DFT results

cubic GaP(110)/tetragonal ZnSnP2(110) heterojunction by r2SCAN+rVV10 with dielectric-dependent hybrid r2SCAN band edges (remark: not checked against measurements) -> ΔEv (GaP relative to ZnSnP2) -0.22 eV, ΔEc (GaP relative to ZnSnP2) 0.31 eV
orthorhombic Ca2Ge(001)/α-CdP2(100) heterojunction by r2SCAN+rVV10 with HSE06 band edges -> ΔEv (Ca2Ge relative to CdP2) 1.06 eV, ΔEc (Ca2Ge relative to CdP2) -0.36 eV